DFT-r2SCAN run on ScAgIn in P63/mmc, No. 194 finished: imaginary dielectric function ε2 (interband only) at 3 eV = 11, imaginary dielectric function ε2 (interband only) at 5 eV = 7.2